silicon (Si), As-Pt pair (AsSi–PtSi), charge -1, spin 1, about C3v symmetry, nucleus: Si with 3 Si at 2.34 to 2.36 Å and 1 As at 2.37 Å, 3.88 Å from the atom with the most spin, mean of 3 alike by HSE (remark: the ground state is unsure; sensitive to the k-mesh; rough, as it's sensitive to the k-mesh; the isotropic part lacks core polarization) → isotropic ²⁹Si hyperfine coupling a -10.2 MHz, axial ²⁹Si hyperfine coupling b (A∥ = a + 2b) -1.24 MHz